Simulation summary

TiPt3SSe7 (space group Cm) by r²SCAN+rVV10 => computed HOMO-LUMO gap 0.071 eV
trigonal ordered Cd0.875Zn0.125Se0.625Te0.375 (space group #156), P at the Se position (PSe) (site 3 of 5), site fraction 1/15 by r²SCAN+rVV10 => computed HOMO-LUMO gap 0.000 eV
monoclinic CdHg5Te6 (space group #6) by SCAN+rVV10 => computed HOMO-LUMO gap 0.000 eV
monoclinic In3Al2N3P2 (space group #8), Zn at the In position (ZnIn) (site 2 of 3), site fraction 1/9 by SG4 => computed HOMO-LUMO gap 0.000 eV
1T-TiS2 (space group #164) by DFT-r2SCAN => computed HOMO-LUMO gap 0.143 eV
monoclinic ordered Sn0.4375Ge0.375Si0.1875 (space group #6), neutral Sn on the Si site (SnSi) (site 1 of 3), 32 atoms per supercell by BEEF-vdW => computed HOMO-LUMO gap 0.000 eV
cubic CuH3NCl (space group #199), neutral Cl monovacancy (VCl), 48 atoms per supercell by sX-LDA => computed HOMO-LUMO gap 0.665 eV, total magnetic moment per cell 1 μ_B, highest spin moment of any atom 0.196 μ_B
rocksalt SnSe, Ge at the Se position (GeSe), site fraction 1/16 by DFT-HSE06 => computed HOMO-LUMO gap 0.000 eV
In4GaAl2As7 (space group Cm) by vdW-DF2 => computed HOMO-LUMO gap 0.059 eV
NaAgV2O4F4 (space group P2/c), Zr substituting for V, 1 in 8 by PBE0 => computed HOMO-LUMO gap 2.106 eV, total magnetic moment per cell 1 μ_B, highest spin moment of any atom 0.420 μ_B
triclinic Li6CuB4O10 (space group #1) by r²SCAN0 => computed HOMO-LUMO gap 5.749 eV, highest spin moment of any atom 0.761 μ_B
tetragonal ordered PbSe0.75Te0.25 (space group #139), neutral Se monovacancy (VSe) (site 2 of 2), 32 atoms per supercell by DFT-HSE06 => computed HOMO-LUMO gap 0.000 eV
KBaVF6 (space group P3m1), neutral F vacancy (site 2 of 2), 27-atom cell by PBE0 => computed HOMO-LUMO gap 1.144 eV, total magnetic moment per cell 7 μ_B, highest spin moment of any atom 2.249 μ_B
orthorhombic ScAg2CoF7 (space group #74), O at the F position (OF) (next to 1 Sc), site fraction 1/28 by DFT-HSE06 (remark: not the ground state; doubtful) => computed HOMO-LUMO gap 0.077 eV
B-type Sc2O3, Pb at the Sc position (PbSc) (site 3 of 3), site fraction 1/12 by DFT-PBEsol => computed HOMO-LUMO gap 0.000 eV
Pb4S3Se (space group Fmm2), In substituting for Pb (next to 5 S and 1 Se), 1 in 16 by DFT-r2SCAN => computed HOMO-LUMO gap 0.000 eV